## a-InGaZnO4 model prepared by cooling at 3 K/ps, 14 O atoms (those within 4 Å of the defect) at an O vacancy holding one H (charge -1; as H on metal; the missing O was bonded to 2 Ga and 1 Zn; nearest metals Ga at 1.6 Å, Zn at 1.7 Å, Ga at 2.1 Å, Ga at 3.1 Å and Zn at 3.5 Å)
DFT-r2SCAN results
remark: not checked against measurements; a learned potential made the glass; it may ionize in a larger cell; metals trap two of the electrons, and in HSE06 such forms are almost never as stable as charge +1; without the cell's charged background, about 0.2 eV higher per unit of positive charge
average defect-induced change in the initial-state O 1s binding energy of the same atoms: -0.13 eV